Calculated properties

Na<sub>2</sub>ScBiSe<sub>2</sub>S<sub>2</sub> (P2/m), under biaxial strain of +1% in the (001) plane
functional: LC-ωPBE
theoretical smallest direct gap: 7.015 eV
median energy of the optical transitions: 10.06 eV

Hf<sub>3</sub>Zr<sub>3</sub>PtSb<sub>2</sub> (P-62m), under biaxial strain of -0.5% in the (11-20) plane
functional: GGA-PBEsol
density of states within about 0.2 eV of the Fermi level: 0.586 states/eV per atom
energy relative to the unstrained cell: 0.743 meV/atom
mean in-plane stress, positive in tension: -1.156 GPa

C<sub>8</sub>H<sub>10</sub>N<sub>2</sub> (P2<sub>1</sub>/c), P = 8 GPa
functional: optB88-vdW
remark: doubtful
mean electron mass: 1.36 electron masses

HfNbPtS<sub>6</sub> (P3m1)
functional: PBEsol+DMFT
largest lasting moment of a d shell in the paramagnet: 0.225 μB
largest instantaneous moment of a d shell: 1.683 μB
mass enhancement of the quasiparticles: 1.163